Computed values

Crystal & Symmetry & Case & Functional & Remark & Result \\
\hline
As1 Au1 C2 Zr4 & P$\bar{6}$m2 & Mo at the Zr position (site 2 of 2), 1 in every 16 substituted & r2SCAN+SOC & - & density of electronic states g(E) within roughly 0.4 eV on either side of the Fermi level 0.481 states/eV per atom \\
Ge1 In3 Sr2 Zn4 & C222 & Au at the Zn position (site 2 of 3), 1 in every 12 substituted & v2-sregTM & - & density of electronic states g(E) within roughly 0.4 eV on either side of the Fermi level 0.377 states/eV per atom \\
Au4 Ba2 Ga1 Zn3 & P$\bar{4}$m2 & neutral H interstitial, 30-atom host supercell & rMS-RPBEl & - & density of electronic states g(E) within roughly 0.4 eV on either side of the Fermi level 0.425 states/eV per atom \\
ordered W$_{0.8}$Mo$_{0.2}$Si$_2$ & Immm & neutral vacant Si site (next to 1 Mo, 5 Si and 4 W), 30-atom host supercell & PBEsol & - & density of electronic states g(E) within roughly 0.4 eV on either side of the Fermi level 0.326 states/eV per atom \\
Al6 Sr1 Zn2 & P4/mmm & Eu at the Sr position, 1 in every 4 substituted & HSE06 & - & density of electronic states g(E) within roughly 0.4 eV on either side of the Fermi level 0.353 states/eV per atom; degree of spin polarisation around E$_F$ -0.18 %; net spin magnetization integrated over the cell 7.451 μB; maximum atom-resolved spin moment 6.977 μB \\
Cu1 Pd2 Sn1 & P4/mmm & As at the Sn position, 1 in every 8 substituted & HISS & - & density of electronic states g(E) within roughly 0.4 eV on either side of the Fermi level 0.370 states/eV per atom \\
Al5 Co1 Fe4 & P4/mmm & neutral O interstitial, 40-atom host supercell & PBEsol & doubtful & density of electronic states g(E) within roughly 0.4 eV on either side of the Fermi level 0.871 states/eV per atom \\
Li2 Mn1 Se4 Zr1 & P2/m & - & TASK & not the ground state & density of electronic states g(E) within roughly 0.4 eV on either side of the Fermi level 0.029 states/eV per atom; degree of spin polarisation around E$_F$ 58.56 %; maximum atom-resolved spin moment 4.549 μB \\
Ag3 Au2 Y3 & P31m & neutral vacant Y site, 24-atom host supercell & r2SCAN & - & density of electronic states g(E) within roughly 0.4 eV on either side of the Fermi level 0.603 states/eV per atom \\
Ge1 S2 Sc3 & P$\bar{3}$m1 & Bi at the Ge position, 1 in every 4 substituted & PBEsol & - & density of electronic states g(E) within roughly 0.4 eV on either side of the Fermi level 0.471 states/eV per atom \\
Cu4 Hf3 Si4 & C2/m & neutral vacant Si site (9-fold site), 33-atom host supercell & HSE06 & - & density of electronic states g(E) within roughly 0.4 eV on either side of the Fermi level 0.298 states/eV per atom \\
Hf8Zn11GaAl12 & Fmmm & - & r2SCAN+SOC & doubtful: the average over energy may be far from the value at the Fermi level itself, and can even change the other way & density of electronic states g(E) within roughly 0.4 eV on either side of the Fermi level 0.264 states/eV per atom \\
Cr1 Ir3 & P6$_3$/mmc & neutral Ir-on-Cr antisite, 24-atom host supercell & r2SCAN & - & density of electronic states g(E) within roughly 0.4 eV on either side of the Fermi level 0.803 states/eV per atom; degree of spin polarisation around E$_F$ 34.11 %; net spin magnetization integrated over the cell 6.002 μB; maximum atom-resolved spin moment 2.225 μB \\
Ag1 Al4 Cu3 La2 & P$\bar{4}$m2 & Au at the Ag position, 1 in every 4 substituted & r2SCAN+SOC & - & density of electronic states g(E) within roughly 0.4 eV on either side of the Fermi level 0.587 states/eV per atom \\
ordered InSn$_{0.5}$Ge$_{0.5}$Te$_2$ & P2/m & Si at the Ge position, 1 in every 4 substituted & HSE06 & - & density of electronic states g(E) within roughly 0.4 eV on either side of the Fermi level 0.347 states/eV per atom \\
Co2PtNi & I4/mmm & neutral Ni-on-Pt antisite, 36-atom cell & r2SCAN & - & density of electronic states g(E) within roughly 0.4 eV on either side of the Fermi level 0.814 states/eV per atom; degree of spin polarisation around E$_F$ -65.88 %; net spin magnetization integrated over the cell 45.97 μB; maximum atom-resolved spin moment 2.090 μB \\